Compound; Symmetry; Case; Theory; Result
Nb2N (diniobium nitride); #136; -; DFT (PBEsol); electronic DOS in a window of about ±0.2 eV centered on the Fermi energy 0.709 states/eV per atom
V2Cr3; #139; -0.5% biaxial strain in the (110) plane; r2SCAN+rVV10; "electronic DOS in a window of about ±0.2 eV centered on the Fermi energy 0.631 states/eV per atom; E(ε) − E(0) 0.612 meV per atom; half-trace of the in-plane stress tensor (compression negative) -1.681 GPa"
HfRh4Zn2Ga; #123; -; PBEsol+DMFT; "largest persistent d-electron local moment in the paramagnet 0.023 Bohr magnetons; largest equal-time local magnetic moment of any d shell 1.135 Bohr magnetons; quasiparticle mass enhancement 1.074"
Nb2W3Mo4; #164; +0.5% biaxial strain in the (0001) plane; PET-MAD-S 1.6 (machine-learned potential); cell volume per atom 16.3 Å³/atom